Q: What does r²SCAN+rVV10 give for an iridium film strained to the in-plane lattice constant of bare ZrN(100)?
A: The biaxial misfit strain (positive if stretched) (against its own fcc (100)) is 19.4 % and the biaxial misfit strain (positive if stretched) (against bcc (100) at the same volume per atom) is 6.4 %.

Task: estimate the RPBE//rev-vdW-DF2 result for the reaction SiH2OC(CH3)(CHC(CH3)(O))* → SiHOC(CH3)(CHC(CH3)(O))* + H* on Co/Si-terminated CoSi(100) (remark: not checked against measurements).
Answer: reaction energy (each species adsorbed separately) 0.53 eV

Q: What does PBE0-D3(BJ)//ωB97X-D3(BJ) give for the gas-phase ion-pair formation e⁻ + InMe(OAc) → In(OAc)⁺ + CH3⁻ + e⁻ (remark: not checked against measurements)?
A: The thermochemical threshold energy at 0 K is 9.50 eV.

Q: What does rev-vdW-DF2 give for solid BBr3 (molecular crystal, space group P63/m, 2 formula units per primitive cell)?
A: The mean B-Br bond length is 1.911 Å, the shortest intermolecular Br-Br contact is 3.78 Å and the shortest intermolecular Br-B contact is 4.12 Å.

Q: What does BEEF-vdW on rev-vdW-DF2 geometries give for an ordered monolayer of the phosphonic acid C6H6F9O3P (R-PO(OH)2 → RPO3H* + ½ H2, R = 1H,1H,2H,2H-perfluorohexyl) on bare Mo(110) (remark: this kind of calculation missed its lab check)?
A: The packing density with the lowest energy per molecule (out of 2.38, 2.86 and 3.58) is 3.58 molecules/nm².

Task: estimate the HSE06 (relaxed in HSE06) result for H at an interstitial site in amorphous InGaZnO4 formed by cooling at 3 K/ps (EF at the CBM, referenced to ½H2) (remark: a learned potential made the glass; not checked against measurements; some of its traps are shallow in r2SCAN, and may ionise in a larger cell).
Answer: standard deviation over sites of the formation energy (charge -1) 0.32 eV

Task: estimate the rev-vdW-DF2 with HSE06 band edges result for a Ti interstitial (Ti_i) in rhombohedral perovskite LaAlO3 (using elemental reference phases for the atomic chemical potentials) (remark: a lower state may be missing; the guest may have taken a host atom's site; not checked against measurements).
Answer: formation energy with Fermi level in mid gap 4.15 eV and most stable charge with Fermi level in mid gap 4 e

Q: What does BEEF-vdW on rev-vdW-DF2 geometries give for an ordered monolayer of the phosphonic acid C12H11O3P (R-PO(OH)2 → RPO3H* + H*, R = biphenyl-4-yl, H* on a surface anion) on clean (0001) facet of α-phase Al2O3 (surface density 5.11 molecules per nm², 2 in each cell) (remark: not checked against measurements; protons moved, so the layer isn't quite the equation's product; includes a rearrangement of the surface)?
A: The reaction energy per molecule (from the uncoated surface and the gas, negative if favourable) is -3.10 eV.

Task: estimate the r²SCAN with semicore states result for an In atom (bonded to 4 O at 1.98 to 2.09 Å) in amorphous In-Ga-Zn-O (In:Ga:Zn = 10:1:1) (quenched structure 3, no defects) (remark: such values missed their lab check, which had only other elements; a learned potential made the glass).
Answer: quadrupole coupling C_Q of ¹¹⁵In -297 MHz

Q: What does r²SCAN + a Boltzmann size-effect model give for cubic Li2IrIn (space group F-43m) ((111)-oriented single crystal, current in the (111) plane at 90° to [10-1], completely diffuse boundary scattering at the surfaces) (remark: not checked against measurements; its bulk resistivity comes from a calculation that missed its lab check)?
A: The square-wire resistivity at 295 K (5 nm wide) is 29.5 μΩ cm, the square-wire resistivity at 295 K (10 nm wide) is 18.4 μΩ cm and the square-wire resistivity at 295 K (20 nm wide) is 12.8 μΩ cm.

Q: What does r²SCAN+rVV10 give for the band of the rock of CH3 bonded to N (mixed with the rock of CH3 bonded to C; the lower in wavenumber of 2 such; 4 modes per cell) at the reacting site after the step Ge-H* + Hf(NEtMe)4 → Ge-Hf(NEtMe)3* + HNEtMe on H-passivated Ge(100)-2×1 surface made up of H–Ge–Ge–H dimers (cell area 1.3 nm²) (remark: not checked against measurements; this method's intensities are noisy on Si and Ge, and weak ones by twofold or more; the product may have lower forms)?
A: The infrared intensity (per cell, field normal to the surface) is 1.3 km/mol.

Q: What does r²SCAN+rVV10 give for a surface O atom (bonded to H and Hf, and to Si of the adsorbate; 0.6 Å above the adsorbate-free surface's top heavy atom) beside reacted SiMe3Cl (split into C3H9Si (on O) and Cl (on Hf)) on hydroxylated monoclinic HfO2(-111), with 2.3 terminal OH and 2.3 bridging OH per nm² (coverage 0.76 per nm²) (remark: other products may be lower)?
A: The bond length O-H is 0.97 Å, the bond length O-Hf is 2.22 Å and the bond length O-Si (to the adsorbate) is 1.72 Å.

Q: What does DFT-PBEsol give for polar orthorhombic (Pca21) HfO2 with Ni on 3.12% of the cation sites and compensating vacancies on 1.56% of the O sites (stress-free, one quasi-random Hf31NiO63 cell, uniform polarization reversal with the polar and spacer layers swapping roles) (remark: the same calculation in r2SCAN+rVV10 missed its lab check; another path to the same state is lower; real films switch at far lower fields)?
A: The intrinsic coercive field from the path's steepest slope (forward) is 17.4 MV/cm and the intrinsic coercive field from the path's steepest slope (backward) is 14.5 MV/cm.

Task: estimate the r²SCAN + T-matrix and Boltzmann transport result for Hf on In's site in bixbyite In2O3 (space group Ia-3) (C2-symmetric In site, charge +1, no free-carrier scattering, 1e20 defects/cm³) (remark: this method missed its lab check on dopants that give free carriers; the defect's scattering is probably a little low).
Answer: lattice thermal conductivity at 200 K 21.7 W/(m K), lattice thermal conductivity at 400 K 9.36 W/(m K) and lattice thermal conductivity at 600 K 6.22 W/(m K)

Task: estimate the DFT (LDA) result for monoclinic (P21/c) Hf0.5Zr0.5O2 with Y on 12.5% of the cation sites, Ge on 6.25% of the cation sites and compensating vacancies on 3.12% of the O sites (stress-free, one quasi-random Hf13Zr13Y4Ge2O62 cell) (remark: not checked against measurements).
Answer: mean optical permittivity 4.94

Q: What does harmonic transition-state theory on RPBE//rev-vdW-DF2 give for the reaction SiF2N(CH3)2* → N(CH3)2* + SiF2* on Ru/Si-terminated CsCl-type RuSi(110)?
A: The log10 of the forward rate constant in s⁻¹ (200 °C) is 4.1, the log10 of the forward rate constant in s⁻¹ (300 °C) is 5.8, the log10 of the forward rate constant in s⁻¹ (400 °C) is 7.1 and the log10 of the backward rate constant in s⁻¹ (300 °C, per site at unit coverages) is 11.8.

Q: What does HSE06 on r²SCAN+rVV10 geometries give for polar o-HfO2 with 3.12% of the cations replaced by Sn (unstressed, one Hf31SnO64 SQS, uniform polarization inversion, SA-type oxygen displacement across the cation planes, Pbcm structure on the path)?
A: The calculated band gap (at the transition state) is 5.5 eV.

Q: What does ωB97X-D3(BJ) give for gaseous Rh(NH2)2⁺ (singlet, cation of: diamidorhodium) (remark: a ground state's spin is unsure)?
A: The Rh-N distance (center to ligand) is 1.825 Å and the N-Rh-N angle is 123 degrees.

Task: estimate the ωB97X-D3(BJ) result for gaseous Si(OH)(OMe)3 (name: hydroxytrimethoxysilane).
Answer: shortest Si-O distance (center to ligand) 1.627 Å, longest Si-O distance (center to ligand) 1.637 Å, smallest O-Si-O angle 107 degrees and largest O-Si-O angle 114 degrees

Task: estimate the r²SCAN+rVV10//rev-vdW-DF2 result for CH3NC(CH2)O(ads) → CH3NC(CH)O(ads) + H(ads) on the Ru(10-11) surface (remark: not checked against measurements).
Answer: reaction energy (each species adsorbed separately) -0.16 eV

Q: What does LAK on r²SCAN geometries give for an In atom (neighbours O at 2.09, 2.10, 2.14, 2.20 and 2.57 Å; nearest metal Zn at 2.95 Å; 2.24 Å from the defect) at an O vacancy (charge +1; the missing O was bonded to 3 In; nearest metals In at 2.0 Å, In at 2.0 Å, In at 2.2 Å, Zn at 3.2 Å and Zn at 3.2 Å) in In-Zn-O in the amorphous phase (In:Zn at. ratio 1:5) (remark: not checked against measurements; a learned potential made the glass; it may ionize in a larger cell; the isotropic part lacks core polarization; this form is never the stable one in HSE06)?
A: The isotropic ¹¹⁵In hyperfine coupling is 372 MHz, the principal ¹¹⁵In hyperfine value (smallest in size) is 338 MHz, the principal ¹¹⁵In hyperfine value (middle in size) is 345 MHz and the principal ¹¹⁵In hyperfine value (largest in size) is 434 MHz.

Q: What does DFT (r2SCAN) give for slip by [001] on (100) in RhAl (space group Pm-3m)?
A: The slip vector length is 2.979 Å.

Q: What does HSE06 on r²SCAN geometries give for a Ga atom (neighbours O at 1.85, 1.86 and 1.88 Å; nearest metal Zn at 2.89 Å; 1.75 Å from the defect) with the most spin in its sphere at an O vacancy holding one H (charge 0; as H on metal; the missing O was bonded to 1 Ga and 3 Zn; nearest metals Ga at 1.7 Å, Zn at 2.1 Å, Zn at 2.1 Å, Zn at 2.5 Å and Ga at 3.2 Å) in Ga-Zn-O in the amorphous phase (Ga:Zn at. ratio 1:5) (remark: a learned potential made the glass; this form is never the stable one in HSE06)?
A: The net s spin on the atom (in its PAW sphere) is 0.117 electrons, the net p spin on the atom (in its PAW sphere) is 0.121 electrons and the net d spin on the atom (in its PAW sphere) is 0.007 electrons.

Task: estimate the ωB97M-V/SMD//B3LYP-D4 result for the aqueous cleavage of the In-O bond of In(OH)2(H2O)-OIn(OH)2(H2O) (a cluster model of In2O3) by oxalic acid (pathway with the entering group first bound to the metal, at 1 M etchant with 3 more explicit waters) (remark: this method missed its lab check; rough, as its top isn't a saddle; the metal has fewer neighbors than in many solids, so may react far more easily than its film; the metal may hold too few waters; ωB97M-V's barriers on metals are below measured ones; forms with a further bridge, which can be much lower, were left out).
Answer: Gibbs energy barrier at 25 °C (largest rise from the reactants or any minimum reached first) 54.7 kJ/mol and log10 of the Eyring rate per bond in s⁻¹ (25 °C, 1 mol/L of etchant) 3.2